Computed values

tetragonal Tb-Ni-Tl compound Tb5Ni2Tl (I4/mcm, tetragonal), H interstitial defect | r2SCAN meta-GGA | binding energy of one added H atom 1.19 eV | volume that one added H atom takes up 0.9 Å³
hexagonal Sm-Pd-Al compound SmPdAl (P-62m, hexagonal), H interstitial defect | r2SCAN meta-GGA (remark: 4f moments left out) | binding energy of one added H atom 0.29 eV | volume that one added H atom takes up 4.6 Å³ | change of the cell's net moment with one H atom added 0.80 μB
TiAl3-type Pd3Tl (I4/mmm, tetragonal), H interstitial defect | r2SCAN meta-GGA | binding energy of one added H atom -0.13 eV | volume that one added H atom takes up 3.5 Å³ | change of the cell's net moment with one H atom added 0.00 μB
orthorhombic La-Pd compound LaPd (Cmcm, orthorhombic), H interstitial defect | GGA-PBE | binding energy of one added H atom 0.45 eV | volume that one added H atom takes up 0.8 Å³ | change of the cell's net moment with one H atom added 0.00 μB
tetragonal Pr-Cu-Ga compound PrCuGa3 (I4mm, tetragonal), H interstitial defect | r2SCAN meta-GGA (remark: 4f moments left out) | binding energy of one added H atom -0.44 eV | volume that one added H atom takes up 3.5 Å³ | change of the cell's net moment with one H atom added 0.00 μB
monoclinic calcium palladium silicide Ca3PdSi (C2/m, monoclinic), H interstitial defect | r2SCAN meta-GGA | binding energy of one added H atom 0.80 eV | volume that one added H atom takes up 0.1 Å³ | change of the cell's net moment with one H atom added 0.00 μB
tetragonal thorium cobalt germanide ThCoGe3 (I4mm, tetragonal), H interstitial defect | r2SCAN meta-GGA | binding energy of one added H atom -0.65 eV | volume that one added H atom takes up 4.1 Å³ | change of the cell's net moment with one H atom added 0.00 μB